PbSnSSe (space group R3m), (11-20) surface, 8.4 Å film by PBEsol -> electron affinity χ 3.61 eV